First-principles data

diamond cubic Si in Fd3̄m, C_Si–N_Si complex, charge 0, C3v symmetry, local vibrational mode: the 2nd highest of 2, 2-fold degenerate / HSE06 at r2SCAN's lattice / harmonic vibrational frequency (64-site supercell, single k-point) 684 cm-1